MoZr2 (Fmmm) by DFT-PBEsol -> density 7.930 g/cm3, average nearest-neighbor distance 2.833 Å, length of lattice vector a 4.728 Å, b-axis length 4.749 Å, cell length c 10.38 Å, ⟨d⟩ from the Mo site to its 8 NNs 2.838 Å